Computed values

According to r²SCAN, Rb4Hg3F10 in #139 has a slope of Eg versus pressure of -33.2 meV/GPa, a theoretical slope of Eg versus the natural logarithm of volume of 1.59 eV, a theoretical dE_g^dir/d ln V of -1.78 eV and a bulk modulus under hydrostatic loading of 47.8 GPa.
At the r²SCAN level, MgInF5 in C2/c shows a slope of Eg versus pressure of 65.9 meV/GPa, a theoretical slope of Eg versus the natural logarithm of volume of -6.19 eV, a theoretical dE_g^dir/d ln V of -6.19 eV and a bulk modulus under hydrostatic loading of 93.8 GPa.
According to r2SCAN+rVV10, (H3O)CdCl3 in #62 has a slope of Eg versus pressure of -6.3 meV/GPa, a theoretical slope of Eg versus the natural logarithm of volume of 0.09 eV, a theoretical dE_g^dir/d ln V of -0.41 eV and a bulk modulus under hydrostatic loading of 15.0 GPa.
At the r2SCAN+U level, monoclinic Mo8O23 in #13 shows a slope of Eg versus pressure of -61.6 meV/GPa, a theoretical slope of Eg versus the natural logarithm of volume of 5.26 eV, a theoretical dE_g^dir/d ln V of 5.16 eV, a fractional change in magnetic moment per fractional change in volume of 1.82 and a bulk modulus under hydrostatic loading of 85.4 GPa.
At the r2SCAN+rVV10 level, C4H10N8NiS2 in #15 shows a slope of Eg versus pressure of 16.5 meV/GPa, a theoretical slope of Eg versus the natural logarithm of volume of -0.37 eV, a theoretical dE_g^dir/d ln V of -0.35 eV and a bulk modulus under hydrostatic loading of 22.3 GPa.
According to r²SCAN, BiOF in #62 has a slope of Eg versus pressure of -2.5 meV/GPa, a theoretical slope of Eg versus the natural logarithm of volume of 0.13 eV, a theoretical dE_g^dir/d ln V of -0.30 eV and a bulk modulus under hydrostatic loading of 51.7 GPa.
According to r2SCAN+rVV10, C2H18N8O8P2 in #2 has a slope of Eg versus pressure of 45.9 meV/GPa, a theoretical slope of Eg versus the natural logarithm of volume of -0.63 eV, a theoretical dE_g^dir/d ln V of -1.43 eV and a bulk modulus under hydrostatic loading of 13.7 GPa.
At the r²SCAN level, Sc4In2O9 in #165 shows a slope of Eg versus pressure of 29.2 meV/GPa, a theoretical slope of Eg versus the natural logarithm of volume of -5.36 eV, a theoretical dE_g^dir/d ln V of -5.36 eV and a bulk modulus under hydrostatic loading of 184 GPa.
According to r2SCAN+rVV10, MnC6N2H4Br2 in #4 has a slope of Eg versus pressure of 38.6 meV/GPa, a theoretical slope of Eg versus the natural logarithm of volume of -0.44 eV, a theoretical dE_g^dir/d ln V of -0.57 eV, a fractional change in magnetic moment per fractional change in volume of 0.03 and a bulk modulus under hydrostatic loading of 11.5 GPa.
According to r2SCAN+rVV10, Ca6Bi2AsP in P21/c has a slope of Eg versus pressure of 57.3 meV/GPa, a theoretical slope of Eg versus the natural logarithm of volume of -2.29 eV, a theoretical dE_g^dir/d ln V of -2.29 eV and a bulk modulus under hydrostatic loading of 39.9 GPa.
According to r²SCAN, RuOF2 in P21/c has a slope of Eg versus pressure of 9.9 meV/GPa, a theoretical slope of Eg versus the natural logarithm of volume of -0.52 eV, a theoretical dE_g^dir/d ln V of -0.57 eV, a fractional change in magnetic moment per fractional change in volume of 0.13 and a bulk modulus under hydrostatic loading of 52.7 GPa.
According to r²SCAN, RuSe2 in Pa-3 has a slope of Eg versus pressure of -6.5 meV/GPa, a theoretical slope of Eg versus the natural logarithm of volume of 0.97 eV, a theoretical dE_g^dir/d ln V of 0.42 eV and a bulk modulus under hydrostatic loading of 149 GPa.